Computed values

[a dielectric-dependent hybrid+SOC] SrHf0.5Ge0.5O3/KNb0.75Sb0.25O3 heterojunction, (001) orientation, at the in-plane lattice constant of CaSn0.75Ti0.25O3: valence band lineup (SrHf0.5Ge0.5O3 measured from KNb0.75Sb0.25O3) = 0.0292 eV, theoretical bandgap of SrHf0.5Ge0.5O3 = 7.16 eV, theoretical bandgap of KNb0.75Sb0.25O3 = 3.33 eV
[r²SCAN] SiGe(110)–Lu interface: interface energy E_int = -2.49 J m-2
[r²SCAN+rVV10] Nb(110)/Mo2C(010) interface: interface separation energy = 4.86 J m-2, shortest distance across the interface = 2.13 Å, interfacial contact potential = 0.344 eV
[r²SCAN+rVV10] BAs(110)/BiScO3(010) interface: interface separation energy = 1.57 J m-2, shortest distance across the interface = 1.36 Å
[r²SCAN+rVV10] Co2MnGa(110)/Au(110) interface: interface separation energy = 3.11 J m-2, shortest distance across the interface = 2.56 Å, interfacial contact potential = -0.327 eV
[r²SCAN+rVV10] Bi12SiO20(100)/B(01-12) interface, coincidence cell 2: interface separation energy = 2.91 J m-2, shortest distance across the interface = 1.42 Å, dipole potential step across the interface = -1.23 eV
[GGA-PBEsol] YSc3O6 (111) surface in Ia-3: VBM depth below vacuum = 5.9 eV
[r²SCAN+rVV10] P6/mmm TaB2(10-11) on Fm-3m ZrO2(110), fit 2 (remark: this method failed a lab check: work of separation): interface separation energy = 1.75 J m-2
[r²SCAN+rVV10] SrHCl(001)/LaSF(101) interface, coincidence cell 3: interface separation energy = 0.811 J m-2, shortest distance across the interface = 2.86 Å, dipole potential step across the interface = -0.633 eV
[r²SCAN+rVV10] SrO2(001)/NaYS2(10-14) interface: interface separation energy = 0.509 J m-2, shortest distance across the interface = 2.30 Å, dipole potential step across the interface = -1.09 eV
[r²SCAN+rVV10] Cu2HgSiSe4(010)/Ba2NF(0001) interface: interface separation energy = 0.633 J m-2, shortest distance across the interface = 2.12 Å, dipole potential step across the interface = 1.55 eV
[r²SCAN+rVV10 with HSE06 band edges] P21/c As2S3(010) on P63/mmc LaSeF(10-12): valence band lineup (As2S3 measured from LaSeF) = -0.637 eV, conduction band lineup (As2S3 measured from LaSeF) = -0.380 eV
[r²SCAN+rVV10] NaCl(100)/BaWO4(001) interface: interface separation energy = 0.615 J m-2, shortest distance across the interface = 2.29 Å, dipole potential step across the interface = -0.313 eV
[r²SCAN] Mg2Ge2AsP3 in C2: cell volume per atom = 23 Å³/atom
[r²SCAN+rVV10] ZnGaPS in R3m: formation energy = -0.5 eV atom⁻¹
[r²SCAN+rVV10] P4/mmm Ba2Nb5O9(001) on Fm-3m SnTe(100) (remark: this method failed a lab check: work of separation): interface separation energy = 0.890 J m-2
[r²SCAN+rVV10] MoP2(010)/Cu(111) interface, coincidence cell 3: interface separation energy = 2.25 J m-2, shortest distance across the interface = 2.17 Å, interfacial contact potential = -0.0401 eV
[r²SCAN+rVV10] Cd2GeAs4(100)/Ge2Sb2Te5(0001) interface: interface separation energy = 0.357 J m-2, shortest distance across the interface = 2.70 Å, dipole potential step across the interface = 0.633 eV
[r²SCAN+rVV10] R-3m LaCuO2(01-12) on P4/nmm BaZrN2(001): interface separation energy = 0.576 J m-2, shortest distance across the interface = 2.73 Å, dipole potential step across the interface = 0.988 eV
[r²SCAN+rVV10] P63/mmc Hf3Al3C5(0001) on Pm-3n W(110): interface separation energy = 3.72 J m-2, shortest distance across the interface = 2.32 Å, interfacial contact potential = -1.89 eV
[r²SCAN+rVV10] LaMg(100)/LiF(100) interface (remark: this method failed a lab check: work of separation): interface separation energy = 0.348 J m-2
[r²SCAN+rVV10] Rb2PtCl6(100)/TmN(100) interface, coincidence cell 2: interface separation energy = 0.281 J m-2, shortest distance across the interface = 3.04 Å, dipole potential step across the interface = 0.127 eV
[r²SCAN+rVV10] CoAl(110)/Th(111) interface, coincidence cell 3: interface separation energy = 3.03 J m-2, shortest distance across the interface = 2.56 Å, interfacial contact potential = 1.43 eV
[r²SCAN+rVV10 with HSE06 band edges] P-4m2 InGaSb2(100) [zincblende (110)] on I-42d CuInSe2(101): valence band lineup (InGaSb2 measured from CuInSe2) = 0.664 eV, conduction band lineup (InGaSb2 measured from CuInSe2) = 0.0347 eV